Calculated properties

monoclinic Ag4AlInGa2S8 (C2/m, no. 12) was studied in r²SCAN, where its energy of formation equals -0.58 eV/atom.
Within r²SCAN+D3(BJ), the neutral V(Se) defect (site 1 of 3) in monoclinic Mo4S4Se3Te (Cm, no. 8) (24 atoms per supercell) is found to have a calculated gap between filled and empty levels of 0.000 eV.
cubic IrPdCuGa(110) surface (F-43m, no. 216) (d_slab = 8.4 Å) was studied in r²SCAN, where its mean distance to the nearest neighbour equals 2.545 Å, its distance between the film's outermost nuclei equals 6.529 Å and its shortest distance between two atoms equals 2.508 Å.
Within mBEEF, a 2D slab of monoclinic CoSeBr (C2/m, no. 12) (4-layer slab) is found to have an electron affinity of 4.76 eV.
Na4Lu4SeS7 (R3m) was studied in PET-OMAD-S (machine-learned potential), where its shear modulus (Hill average) equals 29.51 GPa, its Young's modulus (Hill average) equals 74.10 GPa, its highest zone-centre vibration of the computed cell equals 260.8 cm⁻¹, its energy of mixing from NaLuSe2 and NaLuS2 in the R-3m structure equals 0.945 meV/atom, its Poisson's ratio (Hill average) equals 0.256 and its longitudinal speed of sound in a polycrystal equals 4.131 km/s.
Within r²SCAN, monoclinic ordered Cs0.6Rb0.4I (C2/m, no. 12) is found to have an energy of formation of -1.88 eV/atom.
Within r²SCAN, the In(Ni) defect in tetragonal NiCo2S4 (nickel cobalt sulphide) (I41/amd, no. 141) (sublattice concentration 1/4) is found to have a lattice constant a of 6.676 Å, a lattice constant c of 9.458 Å, a mean distance from the doped site to its 4 nearest neighbours of 2.411 Å and a change in volume per atom of 4.974 %.
The (101) surface of Sr2PdIn2Sn4 (I4/mmm) (22.7 Å film) was studied in r²SCAN, where its work function equals 3.81 eV.
orthorhombic Fr2Te3(110) surface (Cmc21, no. 36) (d_slab = 20.8 Å) was studied in r²SCAN, where its calculated smallest direct gap equals 0.950 eV.
Within HSE, the (10-10) surface of RbFeMo2O8 (P-3) (14.8 Å film) (remark: not the ground state) is found to have a net moment of 0.42 μB/atom.
Within r²SCAN, the neutral V(Se) defect (site 1 of 6) in triclinic BaB2SiSe6 (P1, no. 1) (30 atoms per supercell) is found to have a calculated widest gap near the Fermi level of 1.716 eV and a calculated gap between filled and empty levels of 1.716 eV.
tetragonal Nb2Si(101) surface (I4/mcm, no. 140) (d_slab = 7.8 Å) was studied in TASK, where its calculated band gap equals 0.00 eV.
Within HISS, orthorhombic SrMgGe(100) surface (Pnma, no. 62) (d_slab = 7.8 Å) is found to have a calculated smallest direct gap of 0.310 eV.
Within r²SCAN+rVV10, the W(Ta) defect in L12 TaIr3 (Pm-3m, no. 221) (sublattice concentration 1/8) (remark: doubtful: it includes the strain energy of another functional's geometry) is found to have a substitution energy of 1.72 eV.
Within LDA, orthorhombic Sc6Zn5Sn(010) surface (Cmmm, no. 65) (d_slab = 14.2 Å) (remark: doubtful: it includes the strain energy of another functional's geometry) is found to have a surface energy of 1.60 J/m2.
The neutral V(Y) defect in rhombohedral LaYSeS (R3m, no. 160) (28-atom cell, chemical potentials of the pure elements) was studied in MS-PBEl (remark: doubtful: it includes the strain energy of another functional's geometry), where its defect formation energy equals 1.54 eV.